gas-phase reaction Hf(NH2)3(NMe2) → Hf(NH2)3 + NMe2
functional: a collision-limit estimate on CCSD(T)//PBE0-D3(BJ)
remark: not checked against measurements; a structure keeps a stray imaginary mode
log10 of an upper bound on the high-pressure rate constant in s⁻¹ (200 °C): -24.2
log10 of an upper bound on the high-pressure rate constant in s⁻¹ (300 °C): -16.7
log10 of an upper bound on the high-pressure rate constant in s⁻¹ (400 °C): -11.4